Calculated properties

2H-aluminum monophosphide; PBE; cell volume per atom: 20.9 Å³ per atom
cubic rhodium triantimonide [Im3̄, cubic]; PET-OMAD-S (machine-learned potential); longitudinal wave velocity of the polycrystalline aggregate: 4.472 km/s; v_t (polycrystal): 2.550 km/s; Debye temperature from elastic constants: 289.5 K